crystal	case	theory	remark	log10 of the uptake rate on Cu(111) over that on SiO2 (150 °C)	log10 of the uptake rate on Cu(111) over that on SiO2 (250 °C)	log10 of the uptake rate on Cu(111) over that on SiO2 (350 °C)
bare Cu(111) versus amorphous SiO2 with 4.1 OH per nm²	initial uptake of (cyclopentadienyl)tris(dimethylamido)hafnium after the inhibitor pyrrole (100 Pa; a layer with a one-molecule gap in each cell wherever it stays), precursor at 10 Pa	transition-state theory on r2SCAN+rVV10 (no better than guessing on published processes)	this method missed its lab check on sticking probabilities; first steps on ideal surfaces, not a film's selectivity; one patch of a glass that a learned potential made; the slab has a lower form; this approach missed its lab check on selectivity; uptake on Cu(111) is rough; uptake on SiO2 is rough	-0.6	-1.7	-2.4